First-principles data

* bare Ir(111) surface, reaction TiCl3* → TiCl2* + Cl* (further dissociation; following TiCl4 → TiCl3* + Cl*; the grafted Ti is bonded to three Ir of the surface), in-plane supercell area 1.02 nm²: r2SCAN+rVV10 TS bond length of the Ti–Cl bond that is cleaved 3.36 angstrom, lower bound on ν‡ (imaginary mode, absolute value) 55 cm-1
* gas-phase dissociation AlMeF2 → AlF2 + CH3: ωB97M-V//ωB97X-D3(BJ) (remark: not checked against measurements) BDE(0 K) 3.73 eV